Simulation summary

RhAs2 (P21/c) | vdW-DF-cx | net spin moment: 0.00 μB per atom